DFT results

| Crystal | Symmetry | Method | Formation energy from the elements [eV per atom] |
|---|---|---|---|
| CoNi3Rh3 | P63/m | r²SCAN | 0.02 |
| AmSI | R-3m | r²SCAN+rVV10 | -1.74 |
| AgPd4Ca | F-43m | r²SCAN | -0.39 |
| TiCa2O4 | Fddd | r²SCAN | -3.34 |
| BaSm2Sc2O7 | P42/mnm | r²SCAN | -3.69 |
| V4MgS8 | R-3m | r²SCAN | -1.16 |
| VGaCs2Cl6 | Fm-3m | r²SCAN+U+rVV10 | -1.74 |
| SnRhNiMn | I-4m2 | r²SCAN | -0.39 |
| CaRhPdGa2 | I-4m2 | r²SCAN | -0.77 |
| C15H9F5N2O3 | P-1 | r²SCAN+rVV10 | -0.39 |
| Co3FeY2Si4 | P-4m2 | r²SCAN | -0.70 |
| Sc8CSe4S3 | R-3m | r²SCAN | -1.85 |
| ZnAgZr | C2/m | r²SCAN | -0.16 |
| GaNb4C2N | P-6m2 | r²SCAN | -0.77 |
| Na2LiP3O9·4H2O | P-1 | r²SCAN | -1.81 |
| Cs2GeTe2S | C2/m | r²SCAN+rVV10 | -0.92 |